Simulation summary

[DFT (r2SCAN)] BaNi2P2 in I4/mmm, relaxed using the r2SCAN functional: resistivity–mean free path product for transport along a, constant-λ approximation = 8.15 ×10⁻¹⁶ Ω m², product of bulk resistivity and electron mean free path for current along c, with constant mean free path = 25.0 ×10⁻¹⁶ Ω m², resistivity-mean free path product ρλ in the constant-λ approximation (from the orientationally averaged conductivity) = 10.5 ×10⁻¹⁶ Ω m²